DFT results

Co substituting for Ni at the (111) twin boundary in MnP-type NiSi (most stable site, one solute atom per 1.14 nm²) was studied in r2SCAN, where its shortest Co-Si distance from the solute equals 2.24 Å, its shortest Co-Ni distance from the solute equals 2.60 Å, its Hirshfeld-projected local moment on the Co impurity atom equals 0.00 μ_B and its Voronoi volume V$_{V}$ of solute Co equals 11.0 Å3.
Co substitution for Ni at the Σ11 (113)[1$\bar{1}$0] symmetric tilt GB in fluorite NiSi$_{2}$ (most stable site, solute coverage of 1 atom per 0.72 nm²) was studied in r2SCAN, where its shortest Co-Si distance from the solute equals 2.30 Å, its Bader charge of the cobalt solute equals -0.99 e and its Voronoi volume V$_{V}$ of solute Co equals 10.7 Å3.